DFT results

Hg3AsSe4I [P6_3mc]
functional: r2SCAN+rVV10
EFG tensor eigenvalue Vzz for As: -14.2 ×10²¹ V/m²
EFG asymmetry parameter η at the As site: 0.00
absolute value of eQV_zz/h at the arsenic nucleus: 107 MHz
max. NQR freq. (As): 53.4 MHz
EFG tensor eigenvalue Vzz for I: 5.33 ×10²¹ V/m²
EFG asymmetry parameter η at the I site: 0.00

MnV5(PO4)6 [P1]
functional: r2SCAN+U
EFG tensor eigenvalue Vzz for Mn: 3.92 ×10²¹ V/m²
EFG asymmetry parameter η at the Mn site: 0.07
absolute value of eQV_zz/h at the manganese nucleus: 31.2 MHz
max. NQR freq. (Mn): 9.36 MHz

ScMn2Al10 [Cmcm]
functional: r²SCAN
EFG tensor eigenvalue Vzz for Sc: -0.33 ×10²¹ V/m²
EFG asymmetry parameter η at the Sc site: 0.91
absolute value of eQV_zz/h at the scandium nucleus: 1.76 MHz
max. NQR freq. (Sc): 0.343 MHz
EFG tensor eigenvalue Vzz for Mn: 1.19 ×10²¹ V/m²
EFG asymmetry parameter η at the Mn site: 0.93

Mg2Rh3In [Cmmm]
functional: r²SCAN
EFG tensor eigenvalue Vzz for Mg: -0.13 ×10²¹ V/m²
EFG asymmetry parameter η at the Mg site: 0.61
absolute value of eQV_zz/h at the magnesium nucleus: 0.605 MHz
max. NQR freq. (Mg): 0.171 MHz
EFG tensor eigenvalue Vzz for In: 3.16 ×10²¹ V/m²
EFG asymmetry parameter η at the In site: 0.79

CaIn2Ge2 [P-3m1]
functional: r²SCAN
EFG tensor eigenvalue Vzz for Ca: 0.54 ×10²¹ V/m²
EFG asymmetry parameter η at the Ca site: 0.00
absolute value of eQV_zz/h at the calcium nucleus: 0.535 MHz
max. NQR freq. (Ca): 0.115 MHz
EFG tensor eigenvalue Vzz for In: 4.74 ×10²¹ V/m²
EFG asymmetry parameter η at the In site: 0.00

Mg5Au2Ge [Pbam]
functional: r²SCAN
EFG tensor eigenvalue Vzz for Ge: 10.4 ×10²¹ V/m²
EFG asymmetry parameter η at the Ge site: 0.42
absolute value of eQV_zz/h at the germanium nucleus: 49.3 MHz
max. NQR freq. (Ge): 8.09 MHz

Ba3H5Br [Cmcm]
functional: r²SCAN
EFG tensor eigenvalue Vzz for Br: 1.81 ×10²¹ V/m²
EFG asymmetry parameter η at the Br site: 0.67
absolute value of eQV_zz/h at the bromine nucleus: 13.5 MHz
max. NQR freq. (Br): 7.22 MHz

Mg2AsPO7 [Cm]
functional: r²SCAN
EFG tensor eigenvalue Vzz for Mg: 1.47 ×10²¹ V/m²
EFG asymmetry parameter η at the Mg site: 0.97
absolute value of eQV_zz/h at the magnesium nucleus: 7.09 MHz
max. NQR freq. (Mg): 1.89 MHz
EFG tensor eigenvalue Vzz for As: 19.3 ×10²¹ V/m²
EFG asymmetry parameter η at the As site: 0.05